crystal; system; method; remark; zirconium 3d5/2 ionisation energy referred to the vacuum level and calibrated against one measured line [eV]
clean m-ZrO2(001); "surface Zr atom (bonded to 6 O; 1.1 Å below the surface's top heavy atom; one of 4 alike)"; r2SCAN ΔSCF on r2SCAN+rVV10 geometries; "its lab check passed, but had no case like this; the surface is metastable, as it has a lower form; its calibration, in a metal, may not carry over; less sure for a transition metal in a compound"; 187.10